Crystal & Case & Theory & Remark & ¹⁷O quadrupolar coupling constant C_Q [MHz] & ηQ \\
\hline
low-density a-InGaZnO4 (ρ = 4.75 g/cm³) & O atom (bonded to 2 Ga and 1 Zn; 2.82 Å from the defect) at interstitial H (charge +1; as a hydroxyl; nearest metals Ga at 2.3 Å, Ga at 2.6 Å, In at 2.7 Å, Ga at 2.9 Å and Ga at 3.1 Å) & r²SCAN & such values missed their lab check; a learned potential made the glass; includes a lasting rearrangement of the glass & 5.98 & 0.27 \\